DFT results

Formula & Symmetry & System & Method & Remark & Result \\
\hline
amorphous InGaZnO$_4$ network & - & reaction In-O + HCl → In-Cl + H-O of one molecule with one In-O bond, d(In–O) = 2.09 Å, site selected for a low-lying TS and product, In attacked (5 O neighbours), O leaving (1 Zn + 2 In, at 93° and 132° to the bond) & r2SCAN+rVV10 & this method missed its lab check on reaction energies; a learned potential made the glass; other bonds change too; the search is unsure in glasses with a metal; the molecule falls apart with no barrier; includes a lasting rearrangement of the glass & free energy of reaction (each gas at 1 bar, 25 °C) -0.01 eV; free energy of reaction (each gas at 1 bar, 400 °C) 0.59 eV; free energy of reaction (each gas at 1 bar, 900 °C) 1.36 eV \\
Si-I & - & C$_\text{i}$, μ$_{tot}$(q = 0) = 0 μB, μ$_{tot}$(q = -1) = 1 μB & DFT (r2SCAN) & such values missed their lab check & emission width at 0 K (hole capture at charge -1) 0.14 eV \\
2H-WSe$_2$:Sb (P63/mmc, [Sb] = 6.7×10²⁰ cm⁻³, 2.08% of Se sites) & - & layered crystal in bulk form, neutral dopant superlattice, r2SCAN+rVV10 cell parameters of the undoped host, SOC excluded & TASK on r2SCAN+rVV10 geometries & the same calculation in HSE06 missed its lab check; the sampled k-points may miss some valleys & optical effective mass of the holes 0.907 m_e; unscreened plasma energy 1.01 eV \\
amorphous InGaZnO_x (In/Ga/Zn molar ratio 10/1/1) & - & In atom (bonded to 6 O; 3.97 Å from the defect) at interstitial H (charge -1; as a hydroxyl; nearest metals In at 2.5 Å, In at 2.7 Å, In at 2.8 Å, Ga at 2.8 Å and Ga at 2.9 Å) & DFT (r2SCAN) & such values missed their lab check, which had only other elements; a learned potential made the glass; it may ionize in a larger cell; metals trap two of the electrons, and in HSE06 such forms are almost never as stable as charge +1 & quadrupole coupling C_Q of ¹¹⁵In -196 MHz; field-gradient asymmetry η 0.25 \\
amorphous In-Ga oxide (In:Ga = 1:5) & - & In atom (bonded to 6 O; 2.84 Å from the defect) at interstitial H (charge +1; as a hydroxyl; nearest metals Ga at 2.3 Å, Ga at 2.5 Å, In at 2.8 Å, Ga at 2.8 Å and In at 3.3 Å) & HSE06 on r2SCAN geometries & such values missed their lab check, which had only other elements; a learned potential made the glass; includes a lasting rearrangement of the glass & quadrupole coupling C_Q of ¹¹⁵In 237 MHz \\
cubic GaAs & - & V$_\text{As}$–N$_\text{As}$ pair, charge +3, atom: N with 4 Ga at 1.97 to 2.12 Å, part of the defect & r2SCAN ΔSCF & such values missed their lab check; one k-point can split like atoms by about 0.3 eV & core-level N 1s binding-energy shift (relative to N on As's site at charge 0) 0.74 eV; initial-state part of the N 1s shift (relative to N on As's site at charge 0) 0.75 eV; final-state (screening) part of the N 1s shift (relative to N on As's site at charge 0) -0.01 eV \\
SiO$_2$(101) (α-cristobalite, 4.9 single silanols/nm²) & - & band of the N-C stretch of CH2 bonded to C and N (mixed with the N-C stretch of CH3 bonded to N; one mode per cell) at the reacting site before the step O-Hf(NEtMe)(OH)2* + H2O → O-Hf(OH)3* + HNEtMe (earlier: Hf(NEtMe)4 binds at O-H and loses NEtMe as HNEtMe, then H2O replaces the grafted group's NEtMe with OH, releasing HNEtMe (twice)), cell area 1.6 nm² & r2SCAN+rVV10 & not checked against measurements & infrared intensity (per cell, field normal to the surface) 12 km/mol \\
wet-etch step in which HF in water breaks the Si-N bond of the SiCN cluster model SiF$_3$-NHSi(CH$_3$)$_3$ & - & 3 additional explicit water molecules, 1 M etchant, associative mechanism & PBE0-D3(BJ)/SMD//B3LYP-D4 & this method missed its lab check; the change with temperature is unreliable; ωB97M-V's Si-N barriers are far below those from measured etch rates & log10 of the Eyring rate per bond in s⁻¹ (80 °C, 1 mol/L of etchant) 3.6 \\
gas-phase dissociation Ge(hmds)(OH)⁺ → Ge(OH)⁺ + hmds & - & hmds: bis(trimethylsilyl)amido & ωB97M-V//ωB97X-D3(BJ) & not checked against measurements & dissociation energy at 0 K 2.61 eV \\
perovskite SrTiO$_3$ with 1 Bi and 1 Na both substituting for Sr per 8 formula units & - & minimum-energy configuration among those tried, full stress relaxation, space group 25, pseudocubic axes a ≤ b ≤ c & DFT-LDA & not checked against measurements; functionals give different space groups & lattice constant a 3.817 Å; lattice constant b 3.843 Å; lattice constant c 3.888 Å; volume per formula unit 57.02 Å³; mean bond angle at the anions that join octahedra 165.8 degrees \\
SiMe3(NHSiMe3) adsorbed on bare In0.5Ga0.5As(110) & - & non-dissociative adsorption, θ = 0.51 nm⁻² & r2SCAN+rVV10 & the alloy is an ordered stand-in & net Bader charge on the adsorbate 0.04 e; vacuum level shift on adsorption -0.67 eV \\
zinc-blende InP & F-43m & In on P's site, charge +3, spin 1/2, about Cs symmetry, nucleus: In with 3 In at 2.87 to 3.06 Å and 2 P at 3.00 to 3.30 Å, part of the defect and with the most spin & DD-PBE0 on HSE06 geometries & this charge is never the stable one & net spin on the atom (in its Voronoi cell) 0.259 electrons \\
GaN(10-10) terminated by one F per surface Ga atom and one H per surface N atom & - & recoil ejection of H from the surface, hydrogen at a depth of 0.65 Å from the slab's highest atom, attached through 1 H–N bond, recoiling perpendicularly outward, 0 K, 0.99 nm² cell & r2SCAN molecular dynamics & not checked against measurements & threshold recoil energy 5.33 eV; ratio of the threshold recoil energy to the frozen-atom removal energy 1.04 \\
HfO$_2$ & Pca2$_1$, No. 29 & N$_\text{O}$–C$_\text{O}$ pair, charge state +1, 4-fold coordinated O site, C1 symmetry & PBEsol at r2SCAN's lattice & - & bond length C-N (at the defect) 1.331 Å \\
β-Si$_3$N$_4$(0001) covered with NH$_2$ (6.0 nm⁻²) and NH (6.0 nm⁻²) & - & band of the rock of NH2 bonded to Si (2 modes per cell) at the reacting site after the step N-H* + Mo(NtBu)2(NMe2)2 → N-Mo(NtBu)2(NMe2)* + HNMe2, cell area 1.5 nm² & r2SCAN+rVV10 & the product may have lower forms & share of the named motion in the band 73 % \\
a free-standing (011) film of 8 cation layers cut from polar orthorhombic (Pca21) ZrO2 & - & polar axis c, bare & one-shot HSE06 on r2SCAN+rVV10 orbitals and geometries & not checked against measurements; includes the effect of the field from its faces' net charge; it may have no barrier to the lower form; only metastable & excess energy per surface area (mean of both faces, relative to the crystal) 1.567 J/m²; energy relative to the bulk monoclinic (P21/c) phase 525.0 meV per cation \\
the reaction AlHI* → AlI* + H* on Al/Cu-terminated η2-CuAl(001) (axes b < c < a) & - & - & harmonic transition-state theory on r2SCAN+rVV10//rev-vdW-DF2 & the same calculation in rev-vdW-DF2 missed its lab check on barriers & log10 of the forward rate constant in s⁻¹ (200 °C) 5.4; log10 of the forward rate constant in s⁻¹ (300 °C) 6.8; log10 of the forward rate constant in s⁻¹ (400 °C) 7.9; log10 of the backward rate constant in s⁻¹ (300 °C, per site at unit coverages) 9.4 \\
hydrogen transfer from adsorbed CHCHCHC to the Si-terminated (10-11) surface of hexagonal MoSi$_2$ to form adsorbed CCHCHC & - & - & harmonic transition-state theory on r2SCAN+rVV10//rev-vdW-DF2 & the same calculation in rev-vdW-DF2 missed its lab check on barriers; the surface itself rearranges; a much lower path may exist & log10 of the forward rate constant in s⁻¹ (200 °C) 4.0; log10 of the forward rate constant in s⁻¹ (300 °C) 5.7; log10 of the forward rate constant in s⁻¹ (400 °C) 6.9; log10 of the backward rate constant in s⁻¹ (300 °C, per site at unit coverages) 5.8 \\
Se vacancy with added H near the interface of amorphous Al$_2$O$_3$ on monolayer WSe$_2$ & - & 1.6 Å inside the WSe$_2$ monolayer, measured from interface 1 & r2SCAN+rVV10 & one site in one model; includes a wider rearrangement of the stack; the passivant doesn't stay bonded at the defect; the defect moves or rebonds away from this site; its depth differs with its charge; not checked against measurements & passivation reaction energy (negative if exothermic) exchanging atoms with H2 molecules (Fermi level at mid-gap of monolayer WSe2) -0.48 eV \\
elementary step Ta(CH$_3$)$_3$(NH$_3$)Cl$_2$* → Ta(CH$_3$)$_3$(NH$_2$)Cl$_2$* + H* on the N-terminated (10-11) surface of ε-phase TaN & - & - & harmonic transition-state theory on optB88-vdW//rev-vdW-DF2 & the same calculation in rev-vdW-DF2 missed its lab check on barriers; the barrier may be far too high, as the path may not begin at the reactant's lowest pose; only an estimate, as no saddle converged; further bonds break past the saddle & log10 of the forward rate constant in s⁻¹ (200 °C) 1.2; log10 of the forward rate constant in s⁻¹ (300 °C) 3.4; log10 of the forward rate constant in s⁻¹ (400 °C) 5.0 \\
beta-YF$_3$ & - & Br$_\text{F}$, using pure-element chemical potentials, for the 4c site with 3 Y and 8 F contacts averaging 2.63 Å & hybrid DFT (HSE06) & not checked against measurements & formation energy with Fermi level at valence band top (charge -2) 24.23 eV; formation energy with Fermi level at valence band top (charge -3) 33.72 eV; formation energy with Fermi level at valence band top (charge -4) 43.46 eV \\
SiH$_3$CH$_3$* → SiH$_2$CH$_3$* + H* on the Ni-terminated (100) surface of δ-Ni$_2$Si (b < a < c setting) with 2.9 PF$_3$/nm² preadsorbed & - & surface cell area 1.05 nm² & harmonic transition-state theory on rev-vdW-DF2 & this method missed its lab check on clean surfaces' barriers; the layer rearranges into a higher form than its reference, and a lower one may exist & log10 of the backward rate constant in s⁻¹ (300 °C, per site at unit coverages) 7.0; log10 of the reaction probability per collision from the gas (300 °C, if the layer doesn't block it) 0.0 \\
wurtzite ZnO & - & Li$_\text{i}$–Na$_\text{Zn}$ pair, charge 0, atom: Li with 3 O at 1.87 to 1.94 Å, 1 Na at 2.41 Å and 5 Zn at 2.43 to 2.52 Å, part of the defect & PBEsol ΔSCF on r2SCAN geometries & such values missed their lab check, which had only other elements & core-level Li 1s binding-energy shift (relative to Li on Zn's site at charge -1) 1.82 eV \\
Ir(111), with a quarter layer of O in fcc hollows (2×2) & - & Cl atom (in Cl4Nb; bonded to Nb) of reacted NbCl5 (split into Cl4Nb (on Ir and O) and Cl (on Ir)), coverage 0.98 per nm² & PBEsol ΔSCF on r2SCAN+rVV10 geometries & its lab check passed, but had no case like this; other products may be lower & core-level Cl 2p3/2 binding energy (from the Fermi level, calibrated to one measured line) 197.67 eV \\